At the GGA-PBEsol level, Sr2PbTiO6 in P4mm shows a hole eff. mass (directional harmonic avg.) of 1.440 m_0.
At the rev-vdW-DF2 level, Ge1 P1 in Cmc2₁, #36 (on the lattice of SiP) shows a hole eff. mass (directional harmonic avg.) of 0.517 m_0.